| compound | symmetry | case | method | remark | result |
|---|---|---|---|---|---|
| cesium bismuth mercury bromide CsBiHgBr6 | P312, #149 | - | r2SCAN+rVV10 | - | EFG Vzz (Hg) -1.19 ×10²¹ V/m²; EFG asymmetry (Hg) 0.00; Hg NQCC (absolute value) 11.1 MHz; maximum mercury nuclear quadrupole resonance (NQR) frequency 5.56 MHz |
| B19 PtMo | - | on the r2SCAN structure | RPA | - | heat of formation -0.39 eV atom⁻¹ |
| Ba-Ir compound Ba5Ir2 | C2/c, #15 | - | r²SCAN | - | EFG Vzz (Ir) -10.0 ×10²¹ V/m²; EFG asymmetry (Ir) 0.46; Ir NQCC (absolute value) 198 MHz; maximum iridium nuclear quadrupole resonance (NQR) frequency 103 MHz |
| Sc2GeS4 | Pnma, #62 | - | r2SCAN+SOC | - | σ/τ (undoped, 600 K) 9.8e-06 ×10¹⁸ per Ω m s |
| PdGeS3 | C2/m | interstitial Ge | DD-RSH-CAM | further charges may be stable | double donor level (2+/+) above Ev 1.25 eV; double donor level (2+/+) below Ec 1.49 eV; donor level (+/0) above Ev 1.29 eV; donor level (+/0) below Ec 1.44 eV |
| InSe on MoO3 | - | - | r2SCAN+rVV10 | unreliable, as it has next to no gap | d_int 2.906 Å |
| marcasite FeS2 | Pnnm, #58 | P incorporated on the S sublattice | DD-RSH-CAM | - | acceptor level (0/-) above Ev 1.39 eV; acceptor level (0/-) below Ec 0.78 eV |
| barium strontium platinum boride Ba2SrPt7B2 | R-3m, #166 | - | r²SCAN | - | EFG Vzz (B) -0.17 ×10²¹ V/m²; B NQCC (absolute value) 0.168 MHz; maximum boron nuclear quadrupole resonance (NQR) frequency 0.084 MHz |